Task: estimate the r²SCAN result for Sc4LaBi3O12 in P1.
Answer: transverse sound velocity vt of the polycrystalline aggregate 3.069 km/s and θD from elastic constants 424.2 K

Task: estimate the optB88-vdW result for BiIn2LaTe6 in Cm (remark: doubtful).
Answer: hole eff. mass (directional harmonic avg.) 0.380 mₑ

Task: estimate the LDA result for CsRbMg3SiAs4 in P2 (+1.5% shear strain between [010] and [100]).
Answer: computed E_gap 0.89 eV

Task: estimate the LDA result for AgGaSeTe in I212121 (remark: doubtful: it includes the strain energy of another functional's geometry).
Answer: E_f -0.27 eV per atom

Q: What does HLE17 give for CdAt2 in P42/nmc?
A: The computed E_gap is 2.08 eV.

Q: What does LDA give for Sc2SbBi in P63/mmc (at 4 GPa)?
A: The frequency of the lowest Γ-point optical mode (negative values denote imaginary frequencies) is 64.98 1/cm.

Task: estimate the r²SCAN result for KRhSe2 in R-3m.
Answer: cell volume per atom 22.9 Å³ per atom

Q: What does WC give for CsRbLiRhBr6 in P3m1 (+3% biaxial strain in the (11-20) plane, other dimensions held)?
A: The computed E_gap is 1.43 eV.